Computed values

[evGW@r2SCAN] Ca6Se3O2 (C2/m, no. 12), (001) biaxial strain, ε = -0.5%: calculated band gap = 1.61 eV